Calculated properties

When a metal-ferroelectric-metal stack of (111)-oriented Pca2_1 Hf0.5Zr0.5O2 and Ir(111) electrodes at zero bias (monodomain ordered-alloy ferroelectric 6 cation layers thick, fcc Ir constrained to its in-plane lattice, abrupt interfaces, polarization with respect to Fm-3m fluorite) is calculated with HSE06 band edges on the r2SCAN+rVV10 line-up (remark: this method missed its lab check), the n-type SBH (polarization away from the interface) is 2.56 eV, the electron SBH at the interface on the head side of the polarization vector is 2.70 eV, the EF − EV at the interface that the polarisation points away from is 3.17 eV and the EF − EV at the interface that the polarisation points towards is 3.03 eV.
When ferroelectric t-PbTiO3(001) (P4mm) between (001)-oriented platinum plates with no voltage across them (TiO2-terminated film of 17 cation planes under -3% biaxial strain, fcc Pt electrodes coherently strained to the film, sharp interfaces, monodomain) is calculated with TASK on r2SCAN+rVV10 geometries (remark: the same calculation in HSE06 missed its lab check), the n-type SBH (polarization away from the interface) is 1.69 eV, the electron SBH at the interface on the head side of the polarization vector is 1.81 eV, the EF − EV at the interface that the polarisation points away from is 0.94 eV and the EF − EV at the interface that the polarisation points towards is 0.82 eV.
When ferroelectric t-KNbO3(001) (P4mm) between (001)-oriented aluminum plates with no voltage across them (16 cation planes thick, ending in NbO2 below and KO above, fcc Al strained to fit the film, abrupt single-domain model, polarized away from the top interface) is calculated with spin-polarized r2SCAN+rVV10 on geometries relaxed without spin (remark: the same calculation in HSE06 missed its lab check; an electrode reconstructed; sensitive to the k-mesh; carriers spilled into the film in r2SCAN+rVV10, so barriers and fields reflect a pinned band edge, not the interface), the n-type SBH (polarization away from the interface) is -0.04 eV, the electron SBH at the interface on the head side of the polarization vector is -0.45 eV, the EF − EV at the interface that the polarisation points away from is 2.02 eV and the EF − EV at the interface that the polarisation points towards is 2.43 eV.
We ran PBEsol on r2SCAN+rVV10 geometries on the NiSi2/Al0.75Sc0.25N/NiSi2 stack in short circuit ((0001)-oriented wurtzite film, Si-terminated (111) electrodes) (8 cation planes thick, ordered alloy with zigzag chains of the rarer cation, fluorite-type NiSi2 strained to fit the film, abrupt single-domain model) (remark: the same calculation in HSE06 missed its lab check) and found that its n-type SBH (polarization away from the interface) is 1.82 eV, its electron SBH at the interface on the head side of the polarization vector is 1.72 eV, its EF − EV at the interface that the polarisation points away from is 1.69 eV and its EF − EV at the interface that the polarisation points towards is 1.79 eV.
We ran LDA on r2SCAN+rVV10 geometries on a short-circuited NiAl/PbTiO3/NiAl (001) heterostructure with Ni-terminated NiAl and with PbTiO3 in the tetragonal P4mm phase (thickness 17 cation planes, terminated by PbO, NiAl in the CsCl structure strained to match the ferroelectric, abrupt junctions, single-domain state) (remark: the same calculation in HSE06 missed its lab check; a band edge may be pinned at the Fermi level) and found that its n-type SBH (polarization away from the interface) is 0.89 eV, its electron SBH at the interface on the head side of the polarization vector is 0.23 eV, its EF − EV at the interface that the polarisation points away from is 0.73 eV and its EF − EV at the interface that the polarisation points towards is 1.38 eV.
We ran r2SCAN+rVV10 on a shorted capacitor of polar (Pca21) Hf0.5Zr0.5O2 (001) on W(110) and under Mo(110) (8 cation planes thick, ordered alloy, bcc W and bcc Mo strained to fit the film, abrupt single-domain model, polarization counted from cubic fluorite, polarized away from the top interface) (remark: the same calculation in HSE06 missed its lab check; sensitive to the k-mesh) and found that its n-type SBH (polarization away from the interface) is 1.68 eV, its electron SBH at the interface on the head side of the polarization vector is 1.89 eV, its EF − EV at the interface that the polarisation points away from is 2.93 eV and its EF − EV at the interface that the polarisation points towards is 2.73 eV.
When a shorted capacitor of wurtzite AlN (0001) between W(110) electrodes (12 cation planes thick, bcc W strained to fit the film, abrupt single-domain model) is calculated with r2SCAN+rVV10 (remark: the same calculation in HSE06 missed its lab check), the n-type SBH (polarization away from the interface) is 2.09 eV, the electron SBH at the interface on the head side of the polarization vector is 2.97 eV, the EF − EV at the interface that the polarisation points away from is 2.85 eV and the EF − EV at the interface that the polarisation points towards is 1.98 eV.
We ran HSE06 band edges on the r2SCAN+rVV10 line-up on a shorted capacitor of wurtzite Al0.75Sc0.25N (0001) between Cr(111) electrodes (8 cation planes thick, ordered alloy with zigzag chains of the rarer cation, bcc Cr strained to fit the film, abrupt single-domain model) (remark: this method missed its lab check; the electrode is strained by up to 7.1%; an electrode reconstructed; sensitive to spin) and found that its n-type SBH (polarization away from the interface) is 1.99 eV, its electron SBH at the interface on the head side of the polarization vector is 2.06 eV, its EF − EV at the interface that the polarisation points away from is 2.96 eV and its EF − EV at the interface that the polarisation points towards is 2.89 eV.
We ran r2SCAN+rVV10 on a zero-bias MIM junction of FE ZrO2(001) (Pca2_1) with Cu(111) on both sides (8 cation layers thick, fcc Cu strained to match the film, abrupt interfaces, single domain, polarization referenced to cubic fluorite) (remark: the same calculation in HSE06 missed its lab check) and found that its n-type SBH (polarization away from the interface) is 1.97 eV, its electron SBH at the interface on the head side of the polarization vector is 2.30 eV, its EF − EV at the interface that the polarisation points away from is 2.44 eV and its EF − EV at the interface that the polarisation points towards is 2.11 eV.
When a short-circuited capacitor of (001)-oriented monoclinic HfO2 (space group P21/c) with (110)-oriented molybdenum electrodes (8 cation planes thick, clamped to the polar phase's lattice, twofold axis a along the polar phase's long axis, bcc Mo strained to fit the film, abrupt single-domain model) is calculated with LDA on r2SCAN+rVV10 geometries (remark: the same calculation in HSE06 missed its lab check), the mean electron SBH of the two contacts is 1.00 eV and the hole injection barrier averaged over the top and bottom electrodes is 2.96 eV.
We ran LDA on r2SCAN+rVV10 geometries on a Pca2_1 ZrO2(001) ferroelectric capacitor with Ni-terminated NiSi2(001) electrodes under short-circuit boundary conditions (idealized single-domain stack with sharp interfaces, film of 8 cation planes, its in-plane lattice imposed on NiSi2 (CaF2 prototype), polarization taken as the change from cubic fluorite) (remark: the same calculation in HSE06 missed its lab check; the electrode is strained by up to 5.8%) and found that its n-type SBH (polarization away from the interface) is 2.03 eV, its electron SBH at the interface on the head side of the polarization vector is 2.18 eV, its EF − EV at the interface that the polarisation points away from is 1.75 eV and its EF − EV at the interface that the polarisation points towards is 1.60 eV.
We ran PBEsol on r2SCAN+rVV10 geometries on a zero-bias MIM junction of FE Hf0.5Zr0.5O2(001) (Pca2_1) with W(110) on both sides (8 cation planes thick, ordered alloy, bcc W strained to fit the film, single domain, polarization counted from cubic fluorite, with Si in place of all the outermost cations at its top interface, polarized away from the top interface) (remark: the same calculation in HSE06 missed its lab check; an interface reacted) and found that its n-type SBH (polarization away from the interface) is 1.47 eV, its electron SBH at the interface on the head side of the polarization vector is 1.74 eV, its EF − EV at the interface that the polarisation points away from is 2.65 eV and its EF − EV at the interface that the polarisation points towards is 2.38 eV.
When a shorted TaN/Hf0.5Zr0.5O2/TaN ferroelectric capacitor (Pca21 film, all layers (001)-oriented) (cation-ordered monodomain film of 8 cation layers, rocksalt TaN electrodes strained to the film lattice, sharp interfaces, P relative to cubic fluorite) is calculated with PBEsol with a finer k-mesh on r2SCAN+rVV10 geometries (remark: the same calculation in HSE06 missed its lab check; the electrode is strained by up to 6.9%), the n-type SBH (polarization away from the interface) is 1.18 eV, the electron SBH at the interface on the head side of the polarization vector is 0.92 eV, the EF − EV at the interface that the polarisation points away from is 2.85 eV and the EF − EV at the interface that the polarisation points towards is 3.12 eV.
When a short-circuited ZrB2(0001)/AlN(0001)/ZrB2(0001) capacitor with a wurtzite film and Zr-terminated electrodes (8 cation layers thick, AlB2-type ZrB2 strained to match the film, abrupt interfaces, single domain) is calculated with LDA on r2SCAN+rVV10 geometries (remark: the same calculation in HSE06 missed its lab check), the n-type SBH (polarization away from the interface) is 0.44 eV, the electron SBH at the interface on the head side of the polarization vector is 2.49 eV, the EF − EV at the interface that the polarisation points away from is 3.93 eV and the EF − EV at the interface that the polarisation points towards is 1.89 eV.
We ran PBEsol on r2SCAN+rVV10 geometries on a shorted capacitor of wurtzite GaN (0001) between N-ended TaN(111) electrodes (8 cation planes thick, rock-salt TaN strained to fit the film, abrupt single-domain model) (remark: the same calculation in HSE06 missed its lab check; an electrode reconstructed; in GaN, electron barriers came out too high and hole barriers too low) and found that its n-type SBH (polarization away from the interface) is 0.93 eV, its electron SBH at the interface on the head side of the polarization vector is 0.65 eV, its EF − EV at the interface that the polarisation points away from is 0.99 eV and its EF − EV at the interface that the polarisation points towards is 1.27 eV.
When a shorted FeCAP made of (001)-oriented Pca21 HfO2 and (111)-oriented, niobium-terminated NbN electrodes (monodomain film of 8 cation layers, rocksalt NbN electrodes strained to the film lattice, sharp interfaces, P relative to cubic fluorite) is calculated with PBEsol with a finer k-mesh on r2SCAN+rVV10 geometries (remark: the same calculation in HSE06 missed its lab check), the n-type SBH (polarization away from the interface) is 1.18 eV, the electron SBH at the interface on the head side of the polarization vector is 1.79 eV, the EF − EV at the interface that the polarisation points away from is 3.25 eV and the EF − EV at the interface that the polarisation points towards is 2.64 eV.
When a short-circuited metal-insulator-metal stack of hexagonal wurtzite Al0.67Sc0.33N(0001) with SrO-terminated SrMoO3(001) on both sides (8 cation planes thick, ordered alloy with zigzag chains of the rarer cation, cubic perovskite SrMoO3 strained to fit the film, abrupt single-domain model) is calculated with PBEsol with a finer k-mesh on r2SCAN+rVV10 geometries (remark: the same calculation in HSE06 missed its lab check; an electrode reconstructed; sensitive to spin; carriers spilled into the film in r2SCAN+rVV10, so barriers and fields reflect a pinned band edge, not the interface), the n-type SBH (polarization away from the interface) is 1.54 eV, the electron SBH at the interface on the head side of the polarization vector is -0.84 eV, the EF − EV at the interface that the polarisation points away from is 0.25 eV and the EF − EV at the interface that the polarisation points towards is 2.62 eV.
We ran r2SCAN+rVV10 on the RuO2/AlN/RuO2 stack in short circuit ((0001)-oriented wurtzite film, O-terminated (100) electrodes) (monodomain film of 8 cation layers, rutile RuO2 electrodes strained to the film lattice) (remark: the same calculation in HSE06 missed its lab check; an electrode reconstructed; an interface reacted) and found that its n-type SBH (polarization away from the interface) is 3.76 eV, its electron SBH at the interface on the head side of the polarization vector is 2.29 eV, its EF − EV at the interface that the polarisation points away from is 1.13 eV and its EF − EV at the interface that the polarisation points towards is 2.60 eV.
When a P4mm PbTiO3(001) ferroelectric capacitor with RuO2-terminated SrRuO3(001) top and bottom electrodes in short circuit (ferroelectric thickness 21 cation layers, PbO terminal planes, cubic perovskite SrRuO3 contacts strained to match the film, ideally abrupt interfaces, one domain) is calculated with PBEsol with a finer k-mesh on r2SCAN+rVV10 geometries (remark: the same calculation in HSE06 missed its lab check; carriers spilled into the film in r2SCAN+rVV10, so barriers and fields reflect a pinned band edge, not the interface), the n-type SBH (polarization away from the interface) is 1.04 eV, the electron SBH at the interface on the head side of the polarization vector is -0.10 eV, the EF − EV at the interface that the polarisation points away from is 0.61 eV and the EF − EV at the interface that the polarisation points towards is 1.76 eV.
When a shorted capacitor of polar (Pca21) Hf0.5Zr0.5O2 (111) between Ru(0001) electrodes (6 cation planes thick, ordered alloy, at +1% biaxial strain, hcp Ru strained to fit the film, abrupt single-domain model, polarization counted from cubic fluorite) is calculated with HSE06 band edges on the r2SCAN+rVV10 line-up (remark: this method missed its lab check), the n-type SBH (polarization away from the interface) is 2.25 eV, the electron SBH at the interface on the head side of the polarization vector is 2.44 eV, the EF − EV at the interface that the polarisation points away from is 3.45 eV and the EF − EV at the interface that the polarisation points towards is 3.26 eV.
When a short-circuited TiB2(0001)/GaN(0001)/TiB2(0001) capacitor with a wurtzite film and Ti-terminated electrodes (8 cation layers thick, AlB2-type TiB2 strained to match the film, abrupt interfaces, single domain) is calculated with HSE06 band edges on the r2SCAN+rVV10 line-up (remark: this method missed its lab check; the electrode is strained by up to 5.2%; carriers spilled into the film in r2SCAN+rVV10, so barriers and fields reflect a pinned band edge, not the interface; in GaN, electron barriers came out too high and hole barriers too low), the n-type SBH (polarization away from the interface) is 0.28 eV, the electron SBH at the interface on the head side of the polarization vector is 1.35 eV, the EF − EV at the interface that the polarisation points away from is 2.96 eV and the EF − EV at the interface that the polarisation points towards is 1.88 eV.
We ran LDA on r2SCAN+rVV10 geometries on a shorted FeCAP made of (001)-oriented Pca21 Hf0.5Zr0.5O2 and (111)-oriented, carbon-terminated TaC electrodes (8 cation planes thick, ordered alloy, rock-salt TaC strained to fit the film, single domain, polarization counted from cubic fluorite) (remark: the same calculation in HSE06 missed its lab check; an electrode reconstructed; an interface reacted) and found that its n-type SBH (polarization away from the interface) is 1.86 eV, its electron SBH at the interface on the head side of the polarization vector is 2.04 eV, its EF − EV at the interface that the polarisation points away from is 2.19 eV and its EF − EV at the interface that the polarisation points towards is 2.00 eV.
When a P4mm BaTiO3(001) ferroelectric capacitor with RuO2-terminated SrRuO3(001) top and bottom electrodes in short circuit (17 cation planes thick, ending in BaO, cubic perovskite SrRuO3 strained to fit the film, abrupt single-domain model, with Ca in place of all the outermost cations at its top interface, polarized away from the top interface) is calculated with r2SCAN+rVV10 (remark: the same calculation in HSE06 missed its lab check; sensitive to spin; a band edge is near the Fermi level in r2SCAN+rVV10, so carriers may spill into the film), the n-type SBH (polarization away from the interface) is 1.06 eV, the electron SBH at the interface on the head side of the polarization vector is 0.30 eV, the EF − EV at the interface that the polarisation points away from is 1.14 eV and the EF − EV at the interface that the polarisation points towards is 1.91 eV.
We ran HSE06 band edges on the r2SCAN+rVV10 line-up on a shorted capacitor of polar (Pca21) ZrO2 (001) between V-ended VN(111) electrodes (8 cation planes thick, rock-salt VN strained to fit the film, abrupt single-domain model, polarization counted from cubic fluorite) (remark: this method missed its lab check; the electrode is strained by up to 5.0%) and found that its n-type SBH (polarization away from the interface) is 1.60 eV, its electron SBH at the interface on the head side of the polarization vector is 1.80 eV, its EF − EV at the interface that the polarisation points away from is 3.96 eV and its EF − EV at the interface that the polarisation points towards is 3.76 eV.